With RPBE, we obtain for a Si dangling bond (backed by two Ge and one O) near the interface of HfO2/SiO2 on Si0.75Ge0.25(001) strained to Si (0.4 Å into the Si0.75Ge0.25 from interface 4, the lower (001) face of Si0.75Ge0.25 against SiO2, total charge 0, reaction: among the atoms of Si• + H2S, a step that breaks Hf-S and forms Si-S and Hf-H) (remark: one path at one site in one model; a more direct path may be much lower; not checked against measurements) an energy of the transition state with respect to the neutral dangling bond plus free H2S of 0.74 eV.